Computed values

crystal	symmetry	system	functional	remark	result	experiment
Pt-In compound Pt2In3	P-3m1	substitutional Be impurity at the In site (BeIn) (11-fold site), sublattice concentration 1/18	rMS-RPBEl	doubtful	substitution energy 0.69 eV	-
yttrium nickel telluride (Y5Ni2Te)	Fmmm	neutral Ni vacancy (VNi), 32-atom cell, chemical potentials of the pure elements	r2SCAN	-	defect formation energy 1.56 eV	-
uranium iridium silicide (UIr2Si2)	P4/nmm	(100) surface, t_film = 4.1 Å	PBEsol	not the ground state	net moment 0.35 μB per atom	-
magnesium zinc selenide (MgZnSe2)	Pmn2_1	(100) surface, t_film = 4.1 Å	HSEsol	-	calculated band gap 3.73 eV	-
hafnium tantalum niobium nitride (Hf3Ta2NbN6)	P3m1	substitutional C impurity at the N site (CN) (site 4 of 6), sublattice concentration 1/24	HSE06	-	substitution energy 1.15 eV	-
rock-salt indium(III) nitride	-	substitutional Hg impurity at the In site (HgIn), sublattice concentration 1/16	HSE06	-	calculated widest gap near the Fermi level 0.302 eV; calculated gap between filled and empty levels 0.000 eV	undoped InN (P63mc): band gap 0.7 eV (approximate)
Mg6Y6Rh2Ag2ZnAu	P-6	-	r2SCAN	-	density 5.634 g/cm³; mean distance to the nearest neighbour 2.840 Å; lattice constant a 7.669 Å; lattice constant c 7.889 Å; mean distance from Zn to its 6 nearest neighbours 2.741 Å; mean distance from Au to its 6 nearest neighbours 2.741 Å	-
TaAu	-	(101) film, about 12 Å thick ({111} on the underlying cubic axes)	rev-vdW-DF2	-	density of states within about 0.2 eV of the Fermi level 0.741 states/eV per atom	-